- Cs2PbCl5Br (I4mm): r²SCAN lowest q = 0 optical phonon frequency ν_opt (minus sign if imaginary) 40.06 cm⁻¹, mean high-frequency relative permittivity 3.114, long-wavelength index of refraction (isotropic average) 1.764
- Ca5Se4Te (Immm): HSE lowest q = 0 optical phonon frequency ν_opt (minus sign if imaginary) 68.80 cm⁻¹
- YZnPO (#166): GGA-PBEsol lowest q = 0 optical phonon frequency ν_opt (minus sign if imaginary) 84.40 cm⁻¹
- TiPtPd2 (#123), lattice fixed to that of HfPtPd2: GGA-PBEsol lowest q = 0 optical phonon frequency ν_opt (minus sign if imaginary) 99.32 cm⁻¹
- Cd3ZnSeTe3 (#160), -1.5% biaxial strain parallel to (10-10): SevenNet-0 (machine-learned potential) lowest q = 0 optical phonon frequency ν_opt (minus sign if imaginary) 22.45 cm⁻¹
- Ba2MnH7 (#8): HISS+SOC lowest q = 0 optical phonon frequency ν_opt (minus sign if imaginary) 58.32 cm⁻¹
- CaMgZnAl (#216), at p = 1.5 GPa: PET-MAD-S 1.6 (machine-learned potential) lowest q = 0 optical phonon frequency ν_opt (minus sign if imaginary) 107.2 cm⁻¹
- lead tetrachloride (PbCl4) (#121), at p = 1.5 GPa: PET-OMat-S+D3(BJ) (machine-learned potential) lowest q = 0 optical phonon frequency ν_opt (minus sign if imaginary) 69.22 cm⁻¹
- In3GaAlN5 (#160), +3% biaxial strain parallel to (10-10): GFN1-xTB (tight binding) lowest q = 0 optical phonon frequency ν_opt (minus sign if imaginary) 46.12 cm⁻¹
- 4H-tin diselenide: r2SCAN+rVV10 lowest q = 0 optical phonon frequency ν_opt (minus sign if imaginary) 22.86 cm⁻¹
- MgPd2Ag3 (#191): PET-OMat-S (machine-learned potential) lowest q = 0 optical phonon frequency ν_opt (minus sign if imaginary) -51.04 cm⁻¹
- LiCuGa2Se4 (I-42m), +1% uniaxial strain along [100], other dimensions held: GGA-PBEsol lowest q = 0 optical phonon frequency ν_opt (minus sign if imaginary) 66.90 cm⁻¹
- Y2Au2Sn (#71), lattice fixed to that of Y2Pt2Sn: GGA-PBEsol lowest q = 0 optical phonon frequency ν_opt (minus sign if imaginary) 21.31 cm⁻¹
- TiSe2Cl2 (#2): HSE06+D3 lowest q = 0 optical phonon frequency ν_opt (minus sign if imaginary) 68.60 cm⁻¹
- Ag2CdHfS2Te2 (#42): GGA-PBEsol lowest q = 0 optical phonon frequency ν_opt (minus sign if imaginary) 23.19 cm⁻¹
- MgZrCd (#129): PET-OMat-S (machine-learned potential) lowest q = 0 optical phonon frequency ν_opt (minus sign if imaginary) 59.54 cm⁻¹